Simulation summary

We ran HSE06 on N on S's site beside N on S's site in the same plane in free-standing monolayer 2H-WS2 (remark: a lower bound, as the guest's own compounds aren't counted; not checked against measurements) and found that its ΔEf, neutral charge state, W-rich, N supplied by N2 gas is 1.16 eV and its ΔEf, neutral charge state, S-rich, N supplied by N2 gas is 3.91 eV. We ran rev-vdW-DF2 on a vacancy of Se beside a vacancy of Se across the layer in free-standing monolayer 2H-WSe2 (remark: not checked against measurements) and found that its charge-neutral formation energy relative to the elemental solid of Se is 4.85 eV, its formation energy of the neutral defect under W-rich conditions is 3.37 eV and its formation energy of the neutral defect under Se-rich conditions is 4.85 eV. When Mo-site Y paired with a neighbouring S vacancy in free-standing ML 2H-MoS2 is calculated with rev-vdW-DF2 (remark: a lower bound, as the guest's own compounds aren't counted; not checked against measurements), the formation energy of the neutral defect (Mo-rich, Y from hcp Y) is 1.93 eV and the formation energy of the neutral defect (S-rich, Y from hcp Y) is 0.59 eV.